First-principles data

[DFT-r2SCAN] VFeIrPt (space group Pmmm), point defect Co_{Fe}, site fraction 1/8 (remark: doubtful): lattice parameter along the a axis = 3.697 Å, b lattice parameter = 3.818 Å, lattice parameter c = 3.888 Å, average distance from the dopant site to its 12 nearest neighbors = 2.674 Å, relative change in mean atomic volume = -0.258 %
[DFT-PBEsol] CrAs2 (space group C2/m): shortest interatomic contact = 2.418 Å
[MACE-MPA-0 (machine-learned potential)] Cd2OS (space group Cmc21), point defect Vac_{Cd}^{×} (4-fold site), 32-atom cell, μi = μi(pure element): formation enthalpy = 3.25 eV
[DFT-PBEsol] Zr2Ta3C5 (space group I4/mmm), neutral Ta vacancy (site 1 of 2), 50-atom cell, from the pure elements: formation enthalpy = 5.33 eV
[DFT-HSE06] AgCuHgGeTe4 (space group I-4) (remark: doubtful): calculated largest energy gap near the Fermi level = 0.344 eV, calculated HOMO-LUMO gap = 0.344 eV
[SevenNet-l3i5 (machine-learned potential)] DyCu2Si2 (1 0 0) (space group I4/mmm), 5.9 Å slab: γ_surf = 1.53 J/m2
[WC] IrSn2 (space group Fm-3m), (311) surface, 9.6 Å film (remark: doubtful: it includes the strain energy of another functional's geometry): γ_surf = 1.34 J/m2
[HSE06+D3] Sb2S3 (space group P21/c), sheet, 4 layers: E_vac − E_CBM = 3.68 eV
[DFT-HSE06] RhCu2Al3 (space group P4/mmm), point defect Ge_{Al} (next to 6 Al, 4 Cu and 4 Rh), site fraction 1/12: density of states within about 0.4 eV of the Fermi energy = 0.281 states/eV per atom
[DFT (LDA)] RhPt4 (space group R-3m): density of states within about 0.2 eV of the Fermi energy = 1.834 states/eV per atom
[DFT-HSE06] Li2O (space group Fm-3m), Sb substituting for Li, 1 in 16: energy of substitution = 6.26 eV
[DFT-PBEsol] LiGaI4 (space group I-4), point defect Hg_{Ga}, site fraction 1/5: net spin magnetisation per cell = 0.929 Bohr magnetons, maximum site-projected spin moment = 0.101 Bohr magnetons
[DFT-HSE06] GeSiC (space group Cm), point defect Vac_{C}^{×} (site 1 of 2), 36-atom cell, μi = μi(pure element) (remark: doubtful: it includes the strain energy of another functional's geometry): formation enthalpy = 0.16 eV
[DFT-HSE06] SrAgZnSi2 (space group I-4m2): density of states within about 0.2 eV of the Fermi energy = 0.191 states/eV per atom
[DFT-HSE06] Fr2Se (1 1 0) (space group Fm-3m), 11.9 Å slab: E_vac − E_CBM = 1.54 eV
[r2SCAN+D3(BJ)+SOC] Hf2TiSiC4 (space group P3m1), (11-20) surface, 8.5 Å film: E_vac − E_CBM = 2.71 eV